Computed values

PbAs2O6 [P-31m], As interstitial (As_i)
functional: HSE06
transition level above valence band (+3/+1): 1.54 eV
transition level below conduction band (+3/+1): 2.32 eV
transition level above valence band (+1/0): 2.54 eV
transition level below conduction band (+1/0): 1.32 eV
transition level above valence band (0/-1): 2.72 eV
transition level below conduction band (0/-1): 1.14 eV

Mg2OSe [Pmmn], F on Se's site
functional: r2SCAN with HSE06 band edges
unpaired electrons (charge +1): 0.00
unpaired electrons (charge 0): 1
unpaired electrons (charge -1): 0.00

InGaZnO4 (indium gallium zinc oxide) [P2/m], defect pair of a Zn antisite on the Ga site and an In-site vacancy (ZnGa–VIn), an ordered alloy
functional: r2SCAN
remark: the host may rearrange around Zn_Ga–v_In(-1); Zn_Ga–v_In can rearrange into a lower defect; the host may rearrange around v_In(0)
binding energy (positive if they attract) (Zn_Ga(-1) + v_In(0) → Zn_Ga–v_In(-1)): 0.30 eV

MgHfN2 (magnesium hafnium nitride) [R-3m], (21-34) face, outermost layer MgHfN2, subsurface MgHfN2, from the bulk band edges
functional: r2SCAN
ionization potential: 4.40 eV

La2Bi0.267Te0.733O2 [I4/mmm], random alloy
functional: r2SCAN
formation energy: -3.19 eV per atom

Mg2NiCu3 intermetallic [R-3m], (01-12) face, outermost layer half a plane of Cu, subsurface Mg
functional: r2SCAN
outer atoms move out from slab middle (Cu): -0.14 Å

Y4C7 (yttrium carbide) [P2_1/c]
functional: r2SCAN
volume: 14.5 Å³ per atom

CsN3O4(010) surface [Pca2_1], outermost layer O, subsurface N, from the bulk band edges
functional: r2SCAN
ionization potential: 7.01 eV